DFT results

DFT-PBE run on ordered Ge₀.₅Si₄.₅C (P3m1), +0.75% biaxial strain in the (0001) plane finished: density of states within about 0.4 eV of the Fermi level = 0.085 states/eV per atom, energy relative to the unstrained cell = 1.003 meV/atom, mean in-plane stress, positive in tension = 1.386 GPa
DFT-PBEsol run on Pb4Mn4PAs3 (Pmm2), on the lattice of Na4Mn4PAs3 finished: density of states within about 0.4 eV of the Fermi level = 0.833 states/eV per atom, spin polarisation near the Fermi level = -3.79 %, largest spin moment on one atom = 2.512 μB
DFT-PBEsol run on Mn2PBr (Cm), -1% uniaxial strain along [100] finished: density of states within about 0.4 eV of the Fermi level = 0.419 states/eV per atom, largest spin moment on one atom = 3.687 μB
DFT-PBE run on Re₂K₃OBr₁₀ (I4/mmm), -3% uniaxial strain along [001], other dimensions held (remark: doubtful: the average over energy may be far from the value at the Fermi level itself, and can even change the other way) finished: density of states within about 0.4 eV of the Fermi level = 0.337 states/eV per atom, spin polarisation near the Fermi level = -37.70 %
LAK run on Nb₃HfO₈ (Cmmm) finished: density of states within about 0.4 eV of the Fermi level = 0.531 states/eV per atom
DFT-PBE run on orthorhombic molybdenum digermanide, +3% uniaxial strain along [001], other dimensions held finished: density of states within about 0.4 eV of the Fermi level = 0.174 states/eV per atom, energy relative to the unstrained cell = 13.45 meV/atom, uniaxial stress, positive in tension = 8.758 GPa
DFT-PBE run on NbMoS₃Se (P6̄m2) (remark: doubtful: the average over energy may be far from the value at the Fermi level itself, and can even change the other way) finished: density of states within about 0.4 eV of the Fermi level = 0.370 states/eV per atom
DFT-PBE run on NiSrBaAsO₆ (P4/nmm) (remark: doubtful) finished: density of states within about 0.4 eV of the Fermi level = 0.377 states/eV per atom
DFT-PBE run on Al₂Ni₉Nb (P4/mmm) (remark: doubtful) finished: density of states within about 0.4 eV of the Fermi level = 0.501 states/eV per atom
DFT (r2SCAN) run on WMoS3O (Amm2) finished: density of states within about 0.4 eV of the Fermi level = 0.534 states/eV per atom
DFT-PBEsol run on TaNb2W3 (Pm) finished: density of states within about 0.4 eV of the Fermi level = 0.677 states/eV per atom
DFT-PBE run on ordered Ge₀.₇₅Sn₀.₂₅ (Cm) finished: density of states within about 0.4 eV of the Fermi level = 0.080 states/eV per atom